Calculated properties

We ran ωB97X-D3(BJ) on the gas-phase insertion SiH2Cl2 + GeH2 → GeH3SiHCl2 and found that its Hirshfeld charge on the Si in the product is 0.26 e and its Hirshfeld charge on the Ge in the product is 0.18 e.